DFT results

When CH<sub>3</sub>CH(CH<sub>3</sub>)NHCCH(ads) on CoSi(100) with Co/Si termination is calculated with optB88-vdW//rev-vdW-DF2 (remark: the same calculation in rev-vdW-DF2 missed its lab check), the ΔE<sub>ads</sub> (negative for stable adsorption) is -2.83 eV and the formation energy relative to CH<sub>4</sub>(g), NH<sub>3</sub>(g) and H<sub>2</sub>(g) is 4.11 eV.
When gaseous NbI3 (name: niobium triiodide) is calculated with ωB97M-V//ωB97X-D3(BJ), the Nb 4d weight in the excess-electron MO of the relaxed anion is 80 %, the I 5p weight in the excess-electron MO of the relaxed anion is 17 % and the √⟨r²⟩ of the excess-electron orbital at the anion's equilibrium structure is 1.7 Å.
We ran HSE06 on r²SCAN geometries on interstitial Cu at the threading edge (a-type) dislocation in GaN [P63mc] (Burgers vector 1/3⟨11-20⟩, line along [0001], glide plane (1-100), core structure: 5/7 ring, one defect per 10.4 Å of line) (remark: not checked against measurements) and found that its equilibrium charge state q at the dislocation core for E<sub>F</sub> = E<sub>VBM</sub> + 51% of E<sub>g</sub> is 1 e, its equilibrium charge state q in the bulk for E<sub>F</sub> = E<sub>VBM</sub> + 51% of E<sub>g</sub> is 1 e, its +1/0 charge-state transition energy at the dislocation core, referenced to the bulk valence band edge is 1.65 eV and its 0/-1 charge-state transition energy at the dislocation core, referenced to the bulk valence band edge is 2.14 eV.
We ran ωB97X-D3(BJ) on gaseous SiClBr3 (name: tribromochlorosilane) and found that its stockholder (Hirshfeld) charge on Si is 0.28 e, its stockholder (Hirshfeld) charge on Cl is -0.09 e and its charge on each bromine atom by Hirshfeld partitioning is -0.06 e.
We ran r²SCAN+rVV10 on a Cl atom (in C2H5Cl3Ta; bonded to Ta; accepting an H bond from O; one of 3 alike) of the adsorbed product of the step O-TaCl4* + BEt3 → O-TaEtCl3* + BEt2Cl (earlier: TaCl5 binds at O-H and loses Cl as HCl) on α-cristobalite SiO2(101) with 4.9 single silanols per nm² (coverage 0.61 per nm²) (remark: the product may have lower forms) and found that its Cl–Ta bond length is 2.36 Å, its H···A hydrogen-bond length (accepted from O) is 2.28 Å and its Δz above the uppermost heavy atom of the adsorbate-free surface is 1.1 Å.
We ran GGA-PBEsol on the band of the symmetric C-H stretch of CH3 bonded to Al (2 modes per cell) at the reacting site after the step Si-H* + AlMe3 → Si-AlMe2* + CH4 on dimerized Si(100) slab (2×1 reconstruction, one terminal H per dimer atom) (1.2 nm² per periodic cell) (remark: the product may have lower forms) and found that its average length of the stretching bonds is 1.106 Å.
We ran r2SCAN meta-GGA on vacancy-compensated Nd-doped Pca2₁ Hf<sub>0.5</sub>Zr<sub>0.5</sub>O<sub>2</sub>, Nd on 12.5% of cation sites and vacancies on 3.12% of O sites (stress-free, one Hf<sub>14</sub>Zr<sub>14</sub>Nd<sub>4</sub>O<sub>62</sub> SQS, monodomain, 1 = long axis, 3 = polarization direction with fluorite as the nonpolar reference) (remark: not checked against measurements) and found that its piezoelectric modulus d<sub>33</sub> is -1.2 pm/V, its piezoelectric modulus d<sub>31</sub> is -0.4 pm/V, its piezoelectric modulus d<sub>32</sub> is -2.7 pm/V, its piezoelectric modulus d<sub>15</sub> is 1.5 pm/V, its piezoelectric modulus d<sub>24</sub> is 9.3 pm/V and its clamped-film piezoelectric coefficient d33,f along c is -2.25 pm/V.
When the Ta_Nb defect 0.7 Å beneath the Si-terminated (10-12) surface of NbSi<sub>2</sub> is calculated with BEEF-vdW on rescaled rev-vdW-DF2 geometries (remark: the same calculation in rev-vdW-DF2 missed its lab check on pure metals), the formation energy of substitutional Ta on the Nb site (referenced to the elemental solids) is 0.27 eV and the E<sub>segr</sub> from a like site at 4.1 Å depth to this site (negative if exothermic) is 0.07 eV.
We ran r²SCAN-D4/SMD//B3LYP-D4 on the aqueous reaction CH3C(O)OOH + SiH4 → CH3COOH + SiH3(OH) (undissociated molecules at 1 mol/L in pure water, no explicit solvent) (remark: checked against only a few measurements) and found that its ΔG<sub>rxn</sub> at 25 °C is -402.0 kJ/mol.
We ran r²SCAN+rVV10//rev-vdW-DF2 on hydrogen transfer from CH<sub>3</sub>CCHCCH<sub>2</sub>* to the Sc/Si-terminated ScSi(010) surface (c < a < b axis convention) to give CH<sub>2</sub>CCHCCH<sub>2</sub>* and H* (remark: not checked against measurements) and found that its ΔE of reaction with adsorbates at infinite separation is 0.09 eV.
When an O atom (bonded to 1 In and 3 Zn; 3.51 Å from the defect) at interstitial H (charge -1; as a hydroxyl; nearest metals Zn at 2.4 Å, Zn at 2.4 Å, Zn at 2.5 Å, In at 2.7 Å and In at 3.0 Å) in a-In-Zn-O (cation ratio In:Zn = 1:1) is calculated with LAK on r²SCAN geometries (remark: such values missed their lab check; a learned potential made the glass; it may ionize in a larger cell; metals trap two of the electrons, and in HSE06 such forms are almost never as stable as charge +1), the ¹⁷O quadrupole coupling C_Q (eQV_zz/h) is 3.22 MHz.
We ran ωB97X-D3(BJ) on gaseous Hf(SiCl(OSiH3)2)Cl3 and found that its dipole moment μ is 0.68 D.
When the reaction Zn (adatom) + Ga (top layer) → Zn (top layer) + Ga (adatom) (an adatom's exchange into the top layer) on clean (11-20) surface of GaN (in-plane supercell area 1.14 nm²) is calculated with transition-state theory on rev-vdW-DF2//r²SCAN+rVV10 (remark: not checked against measurements), the log10 of the rate constant in s⁻¹ at 700 °C is 4.0, the log10 of the rate constant in s⁻¹ at 900 °C is 5.6 and the log10 of the rate constant in s⁻¹ at 1100 °C is 6.7.
When an O atom (neighbours Zn at 1.94 Å (which has 4 O), Zn at 1.96 Å (4 O), In at 2.00 Å (4 O); 3.72 Å from the defect) at an O vacancy (charge 0; the missing O was bonded to 1 In, 1 Ga and 1 Zn; nearest metals Zn at 1.7 Å, In at 1.7 Å, Ga at 2.8 Å, In at 3.1 Å and Ga at 3.3 Å) in reduced-density amorphous InGaZnO<sub>4</sub> (ρ = 5.24 g cm⁻³) (smeared by 1 eV, energy axis anchored to the peak position measured for ZnO) is calculated with LAK with a full core hole on r²SCAN geometries (remark: such values missed their lab check; a learned potential made the glass), the oxygen K-edge XAS onset (0.25 Mb cross-section threshold) is 530.40 eV, the center of mass of the O K-edge XAS spectrum between 528 and 548 eV is 538.29 eV and the photon energy hν of the single maximum in the O K-edge photoabsorption cross-section is 536.3 eV.
When Hf–O bond cleavage in Hf(OH)<sub>3</sub>-OHf(OH)<sub>3</sub> (a cluster model of HfO<sub>2</sub>) by H<sub>2</sub>O<sub>2</sub> in aqueous solution with the reagent's O–O bond left intact (3 added explicit waters, c(etchant) = 1 mol/L, via initial addition of the new group to the metal) is calculated with B3LYP-D4/C-PCM (remark: this method missed its lab check; the metal has fewer neighbors than in many solids, so may react far more easily than its film; the metal may hold too few waters; ωB97M-V's barriers on metals are below measured ones; forms with a further bridge, which can be much lower, were left out), the rise in G at 25 °C evaluated between the same two points as the ωB97M-V barrier is 50.4 kJ/mol.
When interstitial Mo in zinc-blende GaAs [F-43m] is calculated with r²SCAN with HSE06 band edges (remark: a lower state may be missing), the highest stable charge q is 2 e and the lowest value of q among the stable charge states is 0.00 e.
We ran ωB97X-D3(BJ) on the pre-reactive complex for CH<sub>3</sub>C(O)OH + cyclo-(OSiH<sub>2</sub>OSiH<sub>2</sub>) → CH<sub>3</sub>C(O)OSiH<sub>2</sub>OSiH<sub>2</sub>OH (gas phase) (singlet; second reactant: a molecular model of a siloxane ring of two Si; surface modeled: silica) and found that its scissile H–O bond distance is 1.01 Å, its MBO of the H–O bond that breaks in the reaction is 0.90, its scissile Si–O bond distance is 1.72 Å, its MBO of the Si–O bond that breaks in the reaction is 0.89, its hydrogen–oxygen distance for the bond that the reaction forms is 1.59 Å and its Mayer bond order (MBO) of the H–O bond created during the reaction is 0.14.
When the reaction SiH2Cl2* → SiHCl2* + H* on Si-terminated C54-TiSi2(111) precovered with 10.3 Cl per nm² (1.36 nm² cell) is calculated with optB88-vdW//rev-vdW-DF2 (remark: the same calculation in rev-vdW-DF2 missed its lab check on clean surfaces' barriers; the surface itself rearranges; the layer rearranges into a lower form than its reference; an adsorbed state may be short-lived; the layer has a lower arrangement that the search missed; counts from the reactant's rearranged layer; the top may be too high, as its layer is in a higher form than the reactant's; may include a further rebuilding of the surface), the E<sub>a</sub> from the adsorbed reactant is 1.57 eV.
When Hf<sub>3</sub>Nb<sub>2</sub>Ga<sub>3</sub> intermetallic [P6<sub>3</sub>/mcm] (structure optimized with r2SCAN) is calculated with r²SCAN + SOC + Boltzmann transport with a constant mean free path (remark: the same calculation in r2SCAN missed its lab check; a component's sign depends on the scattering that is assumed), the ordinary low-field Hall coefficient R<sub>H</sub> for B ∥ a at 295 K (negative for electrons) is -9.10 ×10⁻¹⁰ m³/C, the ordinary part of the weak-field Hall coefficient at 295 K for H//c (R<sub>H</sub> < 0 if electron-like) is -4.99 ×10⁻¹⁰ m³/C and the ordinary R<sub>H</sub> at 295 K (low-field limit, directional average, negative if electron-like) is -7.73 ×10⁻¹⁰ m³/C.
When Y-doped tetragonal (P42/nmc) Hf<sub>0.5</sub>Zr<sub>0.5</sub>O<sub>2</sub> with Y on 6.25% of cation sites and compensating vacancies on 1.56% of O sites (film constrained in plane to the (001) net of the polar phase, biaxially strained by 0%, own lowest-energy orientation, alloy modeled by one Hf<sub>15</sub>Zr<sub>15</sub>Y<sub>2</sub>O<sub>63</sub> SQS) is calculated with r2SCAN meta-GGA (remark: the same calculation in r2SCAN+rVV10 missed its lab check; the tetragonal cell is distorted, and is tetragonal only on average), the energy relative to the polar orthorhombic Pca2_1 film is 29.3 meV per formula unit.
When gaseous SnMe(NMe2)2 (name: bis(dimethylamido)(methyl)tin) is calculated with ωB97X-D3(BJ), the stockholder (Hirshfeld) charge on Sn is 0.41 e, the Hirshfeld partial charge on the methyl (Me) ligand is -0.10 e, the minimum Hirshfeld fragment charge q(NMe₂) of one dimethylamido ligand is -0.16 e, the highest net Hirshfeld charge of any dimethylamide ligand is -0.14 e, the Hirshfeld spin population ρ<sub>spin</sub>(Sn) is 0.52 and the Hirshfeld spin population on the methyl ligand is 0.12.
When the gas-phase ion-pair dissociation e⁻ + V(O)H<sub>3</sub> → VH<sub>3</sub>⁺ (rearranged) + O⁻ + e⁻ is calculated with CCSD(T)//ωB97X-D3(BJ) (remark: not checked against measurements; some of this molecule's thresholds have a large triples correction), the thermodynamic threshold (T = 0 K) is 12.16 eV.
We ran CCSD(T)//ωB97X-D3(BJ) on gaseous PF2Br (name: bromodifluorophosphine) (remark: not checked against measurements) and found that its adiabatic ionisation energy is 10.40 eV, its adiabatic electron affinity EA_ad is 0.88 eV and its first VDE of the corresponding monoanion is 3.56 eV.
When a Ga atom (bonded to 5 O; to 4 O without the defect; 2.59 Å from the defect) at interstitial H (charge -1; as a hydroxyl; nearest metals Ga at 2.3 Å, In at 2.4 Å, Ga at 2.6 Å, Zn at 2.6 Å and In at 2.6 Å) in a-InGaZnO (In:Ga:Zn = 1:2:1) is calculated with r2SCAN meta-GGA (remark: such values missed their lab check; a learned potential made the glass; metals trap two of the electrons, and in HSE06 such forms are almost never as stable as charge +1; includes a lasting rearrangement of the glass), the ⁷¹Ga NMR quadrupolar coupling parameter C_Q is 11.6 MHz and the asymmetry parameter of the nuclear quadrupole interaction is 0.22.
When the reaction [C2H3O2]* + HfCp2Cl2 → Cl* + [C2H3O2]Hf(C5H5)2Cl (HfCp2Cl2 = dichlorobis(cyclopentadienyl)hafnium) at a full inhibitor layer of acetic acid (bound by AcOH + NH2* → C2H3O2* + NH3; 4.3 per nm²) on a-Si<sub>3</sub>N<sub>4</sub> surface bearing 4.3 NH<sub>2</sub> groups and 4.3 NH groups per nm² (in-plane cell area 1.16 nm²) is calculated with optB88-vdW//r²SCAN+rVV10 (remark: not checked against measurements; from a constrained structure, not a true saddle; its edge-sharing tetrahedra may be unusually reactive; one patch of a glass that a learned potential made; the slab has a lower form), the transition-state energy relative to the separated reactants is 1.35 eV and the surface reaction barrier starting from the adsorbed state is 2.47 eV.
We ran r²SCAN ΔSCF on the C<sub>S</sub>–C<sub>S</sub> complex in 2H-WS<sub>2</sub> [P6<sub>3</sub>/mmc] (2H polytype, at the measured lattice, charge -2, atom: C with 1 C at 1.74 Å and 3 W at 2.03 Å, part of the defect) (remark: such values missed their lab check) and found that its C 1s core-level binding energy shift relative to substitutional C on the S site in charge state -2 is 0.87 eV, its C 1s initial-state CLS vs. C_S (q = -2) is 0.54 eV and its C 1s XPS shift due to final-state effects (referenced to carbon substituting for sulfur in the -2 charge state) is 0.33 eV.
When one gallium atom on an unsupported 1H-phase TaS<sub>2</sub> monolayer with one sulfur vacancy on the upper side is calculated with rev-vdW-DF2 (remark: not checked against measurements), the through-sheet diffusion barrier from above, starting at the landing site is 3.35 eV and the out-of-plane diffusion barrier across the sheet from the bottom side, from the landing site is 3.54 eV.
We ran ωB97M-V//ωB97X-D3(BJ) on the reactant complex of the gas-phase protolysis MoH2Cp2 + CH3OH → MoH(CH3O)Cp2 + H2 (spin singlet) (remark: not checked against measurements) and found that its enthalpy relative to the separated reactants at 298 K is -29.2 kJ/mol.
We ran optB88-vdW on rev-vdW-DF2 geometries on an ordered monolayer of the phosphonic acid C10H6F17O3P (R-PO(OH)2 → RPO3H* + ½ H2, R = 1H,1H,2H,2H-perfluorodecyl) on unmodified tungsten (110) (2.83 molecules per square nanometre, with 1 in the computational cell) (remark: not checked against measurements) and found that its energy change per molecule on reaction of the gas with the uncoated surface (negative if energy is released) is -3.57 eV.
We ran r2SCAN meta-GGA on the Si<sub>C</sub>–B<sub>C</sub> complex in C [Fd-3m] (global-minimum configuration found for each charge state) and found that its lowest principal elastic dipole moment at charge +1 and E<sub>F</sub> = E<sub>v</sub> (positive sign: defect expands the lattice) is 18.0 eV, its elastic dipole P<sub>mid</sub> (intermediate eigenvalue, positive for outward expansion of the crystal), charge +1, E<sub>F</sub> = VBM is 34.5 eV and its largest principal value of the elastic dipole tensor in charge state +1 with the Fermi level at the VBM (positive for lattice expansion) is 34.5 eV.
When a Ca<sub>C</sub> center in 3C-SiC [F-43m] (charge state +3, 1 unpaired electron, off-center Ca) is calculated with GGA-PBEsol (remark: from a small supercell, whose images affect the defect strongly), the on-site force constant of Ca along the softest direction is 4.3 eV/Å², the on-site force constant of Ca along the intermediate principal axis is 12.9 eV/Å² and the maximum principal value of the onsite force-constant tensor Φ<sub>ii</sub> of the calcium atom is 20.7 eV/Å².
When the gas-phase reaction In(OMe)3 → In(OMe)2 + OMe is calculated with a collision-limit estimate on CCSD(T)//PBE0-D3(BJ) (remark: not checked against measurements), the log10(k∞,max/s⁻¹) at 200 °C is -12.9, the log10(k∞,max/s⁻¹) at 300 °C is -7.4 and the log10(k∞,max/s⁻¹) at 400 °C is -3.5.